When rhombohedral TaBiSn₂O₆ (space group R3̄) is calculated with PBE0@PBE, the computed min. direct gap is 3.808 eV. We ran DFT (LDA) on CuMnSb (space group I-4m2) (-4.5% uniaxial strain along [100]) and found that its net magnetic moment μ is 0.00 μ_B/atom.